DFT results

SrLu2O4 (space group Cmcm) was studied in HSE, where its calculated direct gap E_g,dir equals 4.814 eV.

NaLa2TaO6 (space group P21/c) was studied in LDA, where its calculated direct gap E_g,dir equals 4.089 eV.

N₂SeS₂O₂ (space group C2/c) (at a pressure of 0.5 GPa) was studied in rVV10, where its calculated direct gap E_g,dir equals 1.328 eV.

Sc₂CF₂ (space group P3̄m1) was studied in HISS, where its calculated direct gap E_g,dir equals 2.811 eV.

Ga₂BiSbO₈ (space group Immm) was studied in TPSS, where its calculated direct gap E_g,dir equals 0.169 eV.

Pb₃Bi₂Te₆ (space group R3̄m) was studied in r2SCAN+rVV10+SOC (remark: doubtful: the gap is so narrow that the bands may be crossed or inverted), where its calculated direct gap E_g,dir equals 0.085 eV.

Within LDA, CsAlC₂S₆ (space group R3̄) is found to have a calculated direct gap E_g,dir of 1.034 eV.

Within r2SCAN0, Al₃P₂Bi (space group P4̄m2) (keeping the Al₃P₂Sb lattice) is found to have a calculated direct gap E_g,dir of 1.543 eV.

Within HSE, MgHgO₂ (space group R3̄m) (+1.2% strain applied along the [0001] axis) is found to have a calculated direct gap E_g,dir of 3.642 eV.

NaAgF₆ (space group R3̄) (+1% strain applied along the [11̄00] axis) was studied in GW (G0W0 from HSE06), where its calculated direct gap E_g,dir equals 6.098 eV.

BaSiP₂O₈ (space group C2/m) (at a pressure of 3 GPa) was studied in DD-r2SCANH, where its calculated direct gap E_g,dir equals 9.786 eV.

ScAl5N6 (space group P-4m2) (-0.8% biaxial strain in the (110) plane) was studied in DD-RSH-CAM, where its calculated direct gap E_g,dir equals 4.744 eV.

Li3BrICl (space group Cc) (+1.5% biaxial strain in the (100) plane, other dimensions held) was studied in GGA-PBEsol, where its calculated direct gap E_g,dir equals 4.275 eV.

In the lab, unstrained CaO (NaCl structure, Fm-3m) shows a smallest direct gap of 6.88 eV (2 K, at X). rocksalt CaO (+1.8% [110]/[001] shear strain) was studied in WC, where its calculated direct gap E_g,dir equals 3.903 eV.

Within r2SCANh, Mg2Zn2S3Te (space group P3m1) is found to have a calculated direct gap E_g,dir of 1.222 eV.

Cu2Al2Se3Te (space group C2) was studied in HSE, where its calculated direct gap E_g,dir equals 2.095 eV.

Within HSEsol, HfS₂ (space group R3̄m) is found to have a calculated direct gap E_g,dir of 2.844 eV.

InAl₃P₂As₂ (space group Pmm2) (keeping the GaAl₃P₂As₂ lattice) was studied in RS-DDH, where its calculated direct gap E_g,dir equals 2.001 eV.

Within HSE12, Ga₄P₂AsSb (space group P3m1) is found to have a calculated direct gap E_g,dir of 0.519 eV.

Within GGA-PBEsol, RbMgBi (space group P4/nmm) (-2.25% isotropic strain within the (110) plane) is found to have a calculated direct gap E_g,dir of 0.515 eV.

CaZnO₂ (space group R3̄m) was studied in DD-r2SCANH, where its calculated direct gap E_g,dir equals 5.540 eV.

Within LAK, PbGe₂F₆ (space group C2/m) is found to have a calculated direct gap E_g,dir of 3.841 eV.

Within evGW0@r2SCAN, VSbO₅ (space group P4/nmm) is found to have a calculated direct gap E_g,dir of 4.617 eV.

Experiment gives unstrained Sb2O3 (orthorhombic, Pccn) an optical gap of 3.3 eV. Within HSE06+D3(BJ), Sb2O3 (space group P21/c) (-3.6% biaxial strain in the (010) plane) (remark: doubtful: it relaxed to a cell whose proportions differ from the given one's by over 8%) is found to have a calculated direct gap E_g,dir of 3.459 eV, a strain energy E_s of 13.84 meV atom⁻¹ and a mean biaxial stress (tension positive) of -3.736 GPa.

Pb3SnO6 (space group R-3) (at 6 GPa) was studied in HSE, where its calculated direct gap E_g,dir equals 3.015 eV.

ZrS2 (space group R-3m) (at 1.5 GPa) was studied in rev-vdW-DF2, where its calculated direct gap E_g,dir equals 1.392 eV.

Within r²SCAN, Ba₂La₄SO₇ (space group R3m) (biaxially strained by +4.5% in the (0001) plane, cell otherwise fixed) is found to have a calculated direct gap E_g,dir of 3.734 eV.

InGa₃PAs₃ (space group R3m) (+1% strain applied along the [11̄00] axis) was studied in r2SCANh, where its calculated direct gap E_g,dir equals 0.946 eV, its strain energy E_s equals 0.831 meV atom⁻¹ and its stress along the uniaxial loading direction (positive for tension) equals 1.139 GPa.

Sr₂AlBiO₆ (space group I4/m) was studied in vdW-DF-cx, where its calculated direct gap E_g,dir equals 0.872 eV.

Within PBE0-1/3+SOC, FrBiBr₆ (space group R3̄) (+0.75% isotropic strain within the (112̄0) plane) is found to have a calculated direct gap E_g,dir of 2.550 eV.

Tl₂HgSiSe₄ (space group I4̄2m) (-1.5% isotropic strain within the (100) plane) was studied in HSE, where its calculated direct gap E_g,dir equals 1.417 eV, its strain energy E_s equals 2.291 meV atom⁻¹ and its mean biaxial stress (tension positive) equals -0.882 GPa.

Within r2SCAN+D3(BJ), La6MoO12 (space group R-3) (-0.75% biaxial strain in the (10-10) plane) is found to have a calculated direct gap E_g,dir of 2.778 eV.